| compound | space group | functional | remark | formation enthalpy [eV atom⁻¹] |
|---|---|---|---|---|
| AgHg2AlSe4 | I-42m | HSE06 | - | -0.5 |
| Ba2SSeTe2 | P1 | WC | doubtful: it includes the strain energy of another functional's geometry | -1.3 |
| HfZrTi2Ta4Ge4 | Amm2 | MACE-MPA-0 (machine-learned potential) | - | -0.5 |
| Hf3MoW2N6 | R32 | PET-MAD-S 1.6 (machine-learned potential) | - | -0.9 |
| Al6PdSc2 | P-3m1 | PBEsol | - | -0.5 |
| Al4CuIr3 | P4/mmm | LAK | doubtful: it includes the strain energy of another functional's geometry | -0.9 |
| Ni2PtB3 | C2/m | OFR2 | - | -0.1 |
| Ga2InN5Sc2 | C2/m | HSE06 | - | -0.8 |
| K2O4Te | I4/mmm | PBEsol | - | -1.4 |
| Ba3GeS2O3 | R3m | mBEEF | - | -2.4 |
| CdO3Zn2 | P3m1 | TM | - | -1.2 |
| AgB2Ti2 | Cmmm | SevenNet-0 (machine-learned potential) | - | -0.6 |
| Cu3V | Fm-3m | PBEsol | - | 0.1 |
| MnRhSiTi | F-43m | MACE-MPA-0 (machine-learned potential) | - | -0.7 |
| HfMo3N4 | I4/mmm | r2SCAN | doubtful | -0.6 |
| BaCdCu2P2 | P-3m1 | LDA | - | -0.4 |